Simulation summary

formula; symmetry; case; functional; remark; net reaction energy per atom removed [eV]
non-crystalline HfOF2; -; reaction Hf* + 4 F* + 3 Sn(acac)2(g) → Hf vacancy + HfF(acac)3(g) + 3 SnF(acac)(g) at a top Hf atom (originally bonded to 6 F), A = 1.39 nm² per surface cell; rev-vdW-DF2//r2SCAN+rVV10; "r2SCAN+rVV10 missed its lab check on which materials etch; one site of one small amorphous model"; 1.48
bulk MnCl2; R-3m; etch reaction MnCl2(s) + NMe3(g) → MnCl2(NMe3)(g); r2SCAN+rVV10; -; 1.08
fluorinated α-phase Al2O3(0001) with 10.2 F per square nanometre; -; reaction Al* + 3 F* + NH3(g) → Al vacancy + AlF2(NH2)(g) + HF(g) at a top Al atom (originally bonded to 3 F and 3 O), 1.37 nm² cell of a rebuilt version of the surface; RPBE//r2SCAN+rVV10; "r2SCAN+rVV10 missed its lab check on which materials etch; the surface has many rebuilt forms, and lower ones may exist"; 3.63
(100) facet of AgCl; -; reaction Ag* + Cl* + pyridine(g) → Ag vacancy + AgCl(py)(g) (py = pyridine) at a top Ag atom (originally bonded to 4 Cl), A = 1.81 nm² per surface cell; RPBE//r2SCAN+rVV10; "not checked against measurements; the whole slab distorted, so it may not be the real surface"; -0.15
bulk solid InF3; R-3c; etch reaction InF3(s) + CH3SH(g) → InF2(SCH3)(g) + HF(g); r2SCAN+rVV10; -; 3.16
fluorinated monoclinic ZrO2(-111), with 18.0 F per nm²; -; "reaction Zr* + 4 F* + 2 NMe3(g) → Zr vacancy + ZrF4(NMe3)2(g) at a top Zr atom (originally bonded to 6 F; already out on the surface, 6.4 Å from its lattice site), in a rebuilt form of the surface, 1.33 nm² cell"; ωB97M-V//r2SCAN+rVV10; "not checked against measurements; the surface has many rebuilt forms, and lower ones may exist; the surface is metastable, as it has a lower form"; 0.33
β-ZrF4(100) with one added ZrF4 unit; -; reaction Zr* + 4 F* + 4 HNMe2(g) → Zr(NMe2)4(g) + 4 HF(g) at the added Zr atom (originally bonded to 6 F), 1.54 nm² cell; RPBE//r2SCAN+rVV10; r2SCAN+rVV10 missed its lab check on which materials etch; 5.13
five-coordinate site of ScF3(100); -; reaction Sc* + 3 F* + Htfac(g) → Sc vacancy + ScF2(tfac)(g) + HF(g) (tfac = trifluoroacetylacetonate) at a top Sc atom (originally bonded to 5 F), A = 1.62 nm² per surface cell; rev-vdW-DF2//r2SCAN+rVV10; "r2SCAN+rVV10 missed its lab check on which materials etch; includes a rearrangement of the surface; the vacancy's form may be peculiar to r2SCAN+rVV10"; 4.32
(110) facet of ZnF2; -; reaction Zn* + 2 F* + 2 N2H4(g) → Zn vacancy + ZnF2(N2H4)2(g) at a top Zn atom (originally bonded to 5 F), A = 1.65 nm² per surface cell; HSE06-D3(BJ)//r2SCAN+rVV10; not checked against measurements; 1.54
bulk solid YF3; Pnma; etch reaction YF3(s) + 2 HI(g) → YFI2(g) + 2 HF(g); HSE06-D3(BJ)//r2SCAN+rVV10; only r2SCAN+rVV10 has a lab check's verdict; 4.43
non-crystalline ZrF4; -; reaction Zr* + 4 F* + CH3OH(g) → Zr vacancy + ZrF3(OCH3)(g) + HF(g) at a top Zr atom (originally bonded to 6 F), A = 1.39 nm² per surface cell; ωB97M-V//r2SCAN+rVV10; "r2SCAN+rVV10 missed its lab check on which materials etch; one site of one small amorphous model"; 3.33
CdF2(111); -; reaction Cd* + 2 F* + 2 CH3OH(g) → Cd vacancy + Cd(OCH3)2(g) + 2 HF(g) at a top Cd atom (originally bonded to 7 F), 1.50 nm² cell; r2SCAN+rVV10; this method missed its lab check on which materials etch; 5.62
(10-10) facet of LaCl3; -; reaction La* + 3 Cl* + 2 Hacnac(g) → La vacancy + LaCl(acnac)2(g) + 2 HCl(g) (acnac = 4-iminopent-2-en-2-olate) at a top La atom (originally bonded to 8 Cl), A = 1.96 nm² per surface cell; rev-vdW-DF2//r2SCAN+rVV10; r2SCAN+rVV10 missed its lab check on which materials etch; 4.42
beta-PbF2 (111); -; reaction Pb* + 2 F* + HBr(g) → Pb vacancy + PbFBr(g) + HF(g) at a top Pb atom (originally bonded to 7 F), A = 1.35 nm² per surface cell; rev-vdW-DF2//r2SCAN+rVV10; "r2SCAN+rVV10 missed its lab check on which materials etch; may include a rearrangement of the surface; the vacancy's form may be peculiar to r2SCAN+rVV10"; 2.77
fluorinated bixbyite In2O3(111), with 3.4 F per nm²; -; reaction In* + 3 F* + CH3COOH(g) → In vacancy + InF2(CH3COO)(g) + HF(g) at a top In atom (originally bonded to 3 O and 3 F), 1.78 nm² cell; RPBE//r2SCAN+rVV10; r2SCAN+rVV10 missed its lab check on which materials etch; 3.40
α-AlF3(01-12) at its sixfold-coordinated site; -; reaction Al* + 3 F* + 3 SiH4(g) → Al vacancy + AlH3(g) + 3 SiH3F(g) at a top Al atom (originally bonded to 6 F), A = 1.92 nm² per surface cell; ωB97M-V//r2SCAN+rVV10; r2SCAN+rVV10 missed its lab check on which materials etch; 7.26
(110) facet of CuCl; -; reaction Cu* + Cl* + DME(g) → Cu vacancy + CuCl(DME)(g) (DME = 1,2-dimethoxyethane) at a top Cu atom (originally bonded to 3 Cl), A = 1.60 nm² per surface cell; HSE06-D3(BJ)//r2SCAN+rVV10; "not checked against measurements; the whole slab distorted, so it may not be the real surface"; 1.53
bulk solid MgO; Fm-3m; etch reaction MgO(s) + 2 HCl(g) + 2 PEt3(g) → MgCl2(PEt3)2(g) + H2O(g); HSE06-D3(BJ)//r2SCAN+rVV10; only r2SCAN+rVV10 has a lab check's verdict; -0.86
HfF4(-111); -; reaction Hf* + 4 F* + HNMe2(g) → Hf vacancy + HfF3(NMe2)(g) + HF(g) at a top Hf atom (originally bonded to 6 F), 1.78 nm² cell; RPBE//r2SCAN+rVV10; r2SCAN+rVV10 missed its lab check on which materials etch; 2.33
bulk solid CuO; P21/c; etch reaction CuO(s) + 2 H(Me2amd)(g) → Cu(Me2amd)2(g) + H2O(g) (Me2amd = N,N'-dimethylacetamidinate); rev-vdW-DF2//r2SCAN+rVV10; "only r2SCAN+rVV10 has a lab check's verdict; r2SCAN+rVV10 distorts this crystal's cell"; 1.07
bulk solid CuCl2; C2/m; etch reaction CuCl2(s) + SMe2(g) → CuCl2(SMe2)(g); HSE06-D3(BJ)//r2SCAN+rVV10; only r2SCAN+rVV10 has a lab check's verdict; 0.75
fluorinated rutile SnO2 (110) facet with 9.3 × 10¹⁴ F atoms/cm²; -; reaction Sn* + 4 F* + TMEDA(g) → Sn vacancy + SnF4(TMEDA)(g) (TMEDA = tetramethylethylenediamine) at a top Sn atom (originally bonded to 5 O and 1 F), A = 1.29 nm² per surface cell; ωB97M-V//r2SCAN+rVV10; "not checked against measurements; sensitive to the slab's thickness"; 3.38
bulk CaO; Fm-3m; etch reaction CaO(s) + 2 HCl(g) + 2 pyridine(g) → CaCl2(py)2(g) + H2O(g) (py = pyridine); rev-vdW-DF2//r2SCAN+rVV10; only r2SCAN+rVV10 has a lab check's verdict; -1.38
five-coordinate site of GaF3(01-12); -; reaction Ga* + 3 F* + 3 SiH4(g) → Ga vacancy + GaH3(g) + 3 SiH3F(g) at a top Ga atom (originally bonded to 5 F), A = 2.01 nm² per surface cell; RPBE//r2SCAN+rVV10; r2SCAN+rVV10 missed its lab check on which materials etch; 1.01